SevenNet-0 (machine-learned potential) predicts that substitutional Nb on the Ti site (site 1 of 5) in TiAl [P3m1] (1 in 20) has a substitution energy E_sub of 0.16 eV.
PBEsol gives WCoPt2 [I4/mmm] an elastic modulus C12 of 250.4 GPa, an elastic modulus C13 of 240.9 GPa, an elastic modulus C33 of 445.9 GPa, an elastic modulus C44 of 176.0 GPa, a largest atomic spin magnetic moment of 0.602 μ_B and a Poisson's ratio (Hill) of 0.300.
HSE06 gives GeC2N4 [Pn-3m] a theoretical band gap Eg of 5.69 eV.
HISS gives the (1 0 0) surface of HfNb2Ga2 [P4/mbm] (10.5 Å film) (remark: doubtful: it includes the strain energy of another functional's geometry) a surface energy per unit area of 2.83 J/m2.
r2SCAN+rVV10 gives Zr5AlSn3 [P63/mcm] a density of states N(E) averaged over approximately EF ± 0.4 eV of 0.618 states/eV per atom.
optB88-vdW gives substitutional N on the S site (next to 1 Hf and 2 Sn) in Hf2NbSnS8 [P2/m] (1 in 16) a density of states N(E) averaged over approximately EF ± 0.4 eV of 0.206 states/eV per atom.
r2SCAN+D3(BJ) gives a neutral Ga vacancy defect (site 2 of 4) in In2Ga2SSe3 [P3m1] (48-atom cell, from the pure elements) a formation energy E_f of 2.55 eV.
PET-MAD-S 1.6+D3(BJ) (machine-learned potential) predicts that Lu3ScC2F4 [Cm] has a volume per atom of 13.2 Å3/atom.
HSE06+D3(BJ) predicts that a neutral Se vacancy (site 2 of 3) in Ta2Mo2S5Se3 [P3m1] (48-atom cell, from the pure elements) (remark: doubtful: it includes the strain energy of another functional's geometry) has a formation energy E_f of 3.84 eV.
HSE06 gives substitutional B on the C site (site 4 of 4) in Hf3Ta4C7 [R-3m] (14.3% B) a density of states N(E) averaged over approximately EF ± 0.4 eV of 0.206 states/eV per atom.
PBEsol gives PdAg4Sn [C2/m] a bulk modulus B0 of 120 GPa.
PET-OMat-S (machine-learned potential) predicts that neutral He at an interstitial site in Zr4PN2 [Cmcm] (28-atom cell, from the pure elements) has a formation energy E_f of 1.63 eV.
vdW-DF2 predicts that the (11-20) surface of B4P2AsSb [R3m] (8.4 Å film) has a theoretical smallest direct gap of 0.701 eV.
r2SCAN predicts that a (010) film of TiMo3 (about 9 Å thick ({110} on the underlying cubic axes), with Nb for the outermost Ti) has an electron work function of 4.57 eV.
PBEsol predicts that SrMo15 [R-3m] (far pair) (remark: doubtful) has a pairwise interaction energy ΔE_int (positive = repulsive) of 0.206 eV.
r2SCAN predicts that the (1 0 0) surface of TiRh5Zn2 [I4/mmm] (9.8 Å film) has a density of states N(E) averaged over approximately EF ± 0.2 eV of 0.737 states/eV per atom.
OFR2 gives Hf2Mo3Si [P6_3/mmc] a density of states N(E) averaged over approximately EF ± 0.4 eV of 0.716 states/eV per atom.
r2SCAN predicts that the (100) surface of TaAsTe [Immm] (3.6 Å film) has a density of states N(E) averaged over approximately EF ± 0.2 eV of 0.678 states/eV per atom.
r2SCAN gives the (10-10) surface of Sc2HfB6 [P6/mmm] (9.4 Å film) a nearest-neighbor distance averaged over all atoms of 1.988 Å, a height difference between the highest and lowest nuclei in the film of 8.102 Å and a separation of the closest pair of atoms of 1.640 Å.
r2SCAN gives a neutral Ba vacancy defect (15-fold site) in Ba2YB2O6Cl [P2_1/m] (48-atom cell) an average outward movement of the atoms coordinating the defect site of 0.121 Å and a maximum host-atom displacement of 0.402 Å.
r2SCAN predicts that substitutional S on the Br site (next to 1 Pd) in Cs2PdHgBr6 [I4/mmm] (1 in 24) (remark: doubtful: the result may have an error that comes from the set-up or the analysis) has a largest atomic spin magnetic moment of 0.480 μ_B.
r2SCAN predicts that a neutral Cd vacancy defect in Cs2CdS2 [Ibam] (50-atom cell, from the pure elements) has a formation energy E_f of 4.01 eV.
PBEsol predicts that the (001) surface of WAl [Fd-3m] (10.9 Å film) has an electron work function of 4.13 eV.
r2SCAN gives In2Al2NP3 [Cm] a volume per atom of 20.4 Å3/atom.